First-principles data

We ran GGA-PBEsol on ordered Ta0.8Nb0.2(001) (space group I4/m) (9.8 Å slab) and found that its surface energy γ is 2.7 J/m².

When a Ga-for-Ni substitution (site 3 of 3) in Ni3PdPt2 (space group C2) (1 of 18 replaced) is calculated with GGA-PBEsol, the average DOS within approximately ±0.4 eV of the Fermi level is 1.420 states/eV per atom, the spin polarization around the Fermi energy is -44.85 %, the net μ_spin per cell is 16.76 μB and the largest atomic spin magnetic moment is 0.812 μB.

When a 2D form of TlAuBr4 (space group C2/m) (thickness of 2 layers) is calculated with HSE, the theoretical minimum direct energy gap is 1.871 eV.

We ran PET-OMat-S (machine-learned potential) on PtRhFeMg (space group F-43m) and found that its volume per atom is 15 Å3/atom.